| crystal | symmetry | system | theory | remark | result |
|---|---|---|---|---|---|
| LiGdGeSiN4 | I-4 | (110) surface | r2SCAN meta-GGA | may be polar | E<sub>surf</sub> 2.04 J/m^2 |
| Li<sub>2</sub>Ni<sub>2</sub>Ga<sub>3</sub> | R3m, No. 160 | - | r2SCAN meta-GGA | - | magnetization M 0.00 μB per atom |
| Co3CuSi4 | R3 | - | r2SCAN meta-GGA | - | magnetization M 0.00 μB per atom |
| Sr<sub>3</sub>MoO<sub>6</sub> | R-3, No. 148 | (01-12)-oriented surface | r2SCAN meta-GGA | - | E<sub>surf</sub> 0.88 J/m^2 |
| BiAlO3 | Pcca | - | r²SCAN, of the electrons alone, at long wavelengths | - | Δn 0.101; refraction index 2.091 |
| ordered HfGa<sub>0.5</sub>Al<sub>0.5</sub> | C2/m, No. 12 | - | r2SCAN meta-GGA | - | formation enthalpy -0.49 eV/atom |
| sodium lanthanum titanate | Pmc2<sub>1</sub>, No. 26 | (010)-oriented surface | r2SCAN meta-GGA | - | E<sub>surf</sub> 1.17 J/m^2 |
| Nb<sub>5</sub>WOs<sub>2</sub> | P-4m2, No. 115 | (112)-oriented surface | r2SCAN meta-GGA | - | vacuum work function 4.00 eV |
| ZrRhAs | Pnma | (101) surface | r2SCAN meta-GGA | - | E<sub>surf</sub> 1.82 J/m^2 |
| ordered BiSbTe<sub>0.5</sub>Se<sub>2.5</sub> | P2/m, No. 10 | - | HSE06 with spin-orbit coupling | - | theoretical energy band gap 0.13 eV |
| Sc8Co12ZnSi3 | P-3m1 | - | r2SCAN meta-GGA | the magnetic order is undecided | largest site-resolved magnetic moment 1.57 μB; magnetization 0.00 T; spin polarization ratio at the Fermi energy (absolute value) 0.00 %; ferromagnetic stabilization energy relative to the lowest competing magnetic order -2 meV per magnetic atom |
| MnFe<sub>3</sub>N<sub>4</sub> | P-43m, No. 215 | (111)-oriented surface, slab: large | r2SCAN meta-GGA | - | COOH adsorption energy (r2SCAN) -1.65 eV; HCOO adsorption energy (r2SCAN) -2.40 eV; r2SCAN adsorption energy difference (COOH minus HCOO) 0.75 eV |